Calculated properties

formula	space group	theory	lowest zone-center optical phonon frequency (negative if imaginary) [1/cm]
trigonal Zn₃Hg₃SSe₅	P3m1	Stillinger-Weber (force field)	26.60